DFT results

formula  symmetry  system  functional  remark  result
NiAl  Pm-3m  C-O pair (C off-centre on a vacant Ni site and O off-centre on a vacant Ni site), CsCl type structure, 108-site supercell, 2.73 Å apart, on lattice sites 2.86 Å apart, sharing no host neighbours, C beside 1 Ni and 4 Al, O beside 4 Al  PBEsol on rescaled r2SCAN geometries  not checked against measurements; the lone C has another site of nearly the same energy; may include binding to the vacancies beside the guests  E<sub>b</sub> (positive if bound) 1.206 eV
one Sc atom on free-standing monolayer 1H-MoSe2 with two neighbouring empty Se columns  -  -  r2SCAN+rVV10  this method missed its lab check  binding energy at the most stable site, relative to the free atom (positive = bound) 5.85 eV; saddle-point energy for permeation relative to the free atom -4.51 eV; energy at the most stable site relative to bulk Sc -1.65 eV; energy change on moving one Sc atom from the bulk to the transition state for crossing the sheet -0.31 eV; energy relative to an adatom on the pristine sheet at its deepest site -3.84 eV; energy difference between the penetration transition state and an adatom on the pristine sheet, positive if the transition state is higher -2.50 eV
single C atom on suspended graphene containing a hexavacancy (one C6 ring removed)  -  -  r2SCAN+rVV10  barely checked against measurements  binding energy at the most stable site (relative to the free atom, positive if bound) 7.95 eV; deepest-site energy referenced to an adatom on the defect-free sheet -6.95 eV
ruthenium monoaluminide  Pm-3m  Cu_Ru-C_i pair, CsCl prototype, 108-site supercell, pair distance 4.70 Å, 1 common host neighbour, C coordinated by 2 Al and 4 Ru  RPBE on rescaled r2SCAN geometries  not checked against measurements  E<sub>b</sub> (positive if bound) -0.069 eV